First-principles data

r²SCAN gives InCrO2 [#166] a magnetic moment of 0.75 μB per atom.
r²SCAN predicts that LiAgPb2I6 [#146] (at 8 GPa) (remark: without LO-TO splitting) has a highest-frequency Γ mode without LO–TO splitting of 321 cm-1.
r²SCAN gives LiNbO3-type ZnSnO3 [R3c] (+2.25% uniaxial strain along [0001]) a static relative permittivity of 16.2.
r²SCAN gives Ti2O3 (titanium(III) oxide) [#71] an average DOS within approximately ±0.2 eV of the Fermi level of 0.496 states/eV per atom, a direction-averaged Drude plasma frequency of 4.247 eV and a ρ0λ averaged over transport directions of 11.01 10⁻¹⁶ Ω m².